DFT (r2SCAN) gives a neutral Vac(O) center in orthorhombic indium tungstate (Wyckoff position 8d at (0.14, 0.08, 0.9), in the O-rich limit) an energy of formation with atoms fixed at their unrelaxed positions of 5.54 eV and a ΔM_tot of 0.0 Bohr magnetons.
DFT (r2SCAN) gives a neutral Vac(O) center in monoclinic Ga₄CaO₇ in C2/c, no. 15 (Wyckoff site 8f, x = 0.11, y = 0.25, z = 0.64, O-rich chemical potential) an energy of formation with atoms fixed at their unrelaxed positions of 4.92 eV and a ΔM_tot of 0.0 Bohr magnetons.
DFT (r2SCAN) predicts that a neutral Vac(Li) center in layered lithium niobite (lithium-rich environment) has an energy of formation with atoms fixed at their unrelaxed positions of 2.56 eV.
DFT (r2SCAN) predicts that a neutral Vac(O) center in orthorhombic Ti₃O₃N₂ in Cmcm, no. 63 (Wyckoff site 8f, x = 0, y = 0.04, z = 0.12, O-rich chemical potential) has an energy of formation with atoms fixed at their unrelaxed positions of 5.88 eV and a ΔM_tot of 0.0 Bohr magnetons.
DFT (r2SCAN) predicts that a neutral Vac(Rh) center in orthorhombic RhSc₂B₆ in Pbam, no. 55 (rhodium-rich environment) has an energy of formation with atoms fixed at their unrelaxed positions of 2.93 eV and a ΔM_tot of 0.0 Bohr magnetons.
DFT (r2SCAN) predicts that a neutral Vac(Al) center in θ-Al₁₃Fe₄ (2a site (0, 0, 0), Al-rich conditions) has an energy of formation with atoms fixed at their unrelaxed positions of 1.90 eV and a ΔM_tot of 0.0 Bohr magnetons.
r²SCAN+rVV10 gives a neutral Vac(S) center in monoclinic NbS₄ in C2/c, no. 15 (Wyckoff site 8f, x = 0.23, y = 0.31, z = 0.76, S-rich chemical potential) an energy of formation with atoms fixed at their unrelaxed positions of 1.34 eV and a ΔM_tot of 0.0 Bohr magnetons.
DFT (r2SCAN) gives a neutral Vac(Ag) center in tetragonal Ag₂SrF₈ in I422, no. 97 (silver-rich environment) an energy of formation with atoms fixed at their unrelaxed positions of 7.98 eV and a ΔM_tot of 1 Bohr magnetons.
DFT (r2SCAN) predicts that a neutral W vacancy in Ti3W in Fm-3m (W-rich) has an energy of formation with atoms fixed at their unrelaxed positions of 2.17 eV and a ΔM_tot of 1 Bohr magnetons.
DFT (r2SCAN) predicts that a neutral Vac(P) center in monoclinic Ag₃P₁₁ in Cm, no. 8 (2a site (0.81, 0, 0.04), P-rich conditions) has an energy of formation with atoms fixed at their unrelaxed positions of 1.90 eV and a ΔM_tot of 1 Bohr magnetons.
DFT (r2SCAN) gives a neutral Vac(Mn) center in orthorhombic manganese disulfide in Pnnm, no. 58 (manganese-rich environment) an energy of formation with atoms fixed at their unrelaxed positions of 4.05 eV and a ΔM_tot of -1.2 Bohr magnetons.
DFT (r2SCAN) gives a neutral Vac(Zn) center in trigonal PdZnMgF₆ in P3̄1c, no. 163 (zinc-rich environment) an energy of formation with atoms fixed at their unrelaxed positions of 8.06 eV and a ΔM_tot of 0.0 Bohr magnetons.
DFT (r2SCAN) gives a neutral Zn vacancy in Zr5ZnSn3 in P63/mcm (Zn-rich) an energy of formation with atoms fixed at their unrelaxed positions of 1.22 eV and a ΔM_tot of 0.0 Bohr magnetons.
r²SCAN+rVV10 gives a neutral Vac(Zn) center in tetragonal GaZn₂CuTe₄ in I4̄2m, no. 121 (zinc-rich environment) an energy of formation with atoms fixed at their unrelaxed positions of 2.07 eV and a ΔM_tot of 0.0 Bohr magnetons.
r²SCAN+rVV10 gives a neutral Vac(As) center in cubic SiAs₄Se₈ in F4̄3m, no. 216 (arsenic-rich environment) an energy of formation with atoms fixed at their unrelaxed positions of 2.61 eV.
r²SCAN+rVV10 gives a neutral Vac(In) center in gamma-indium monoselenide in R3m, no. 160 (3a site (0, 0, 0.11), In-rich conditions) an energy of formation with atoms fixed at their unrelaxed positions of 3.85 eV.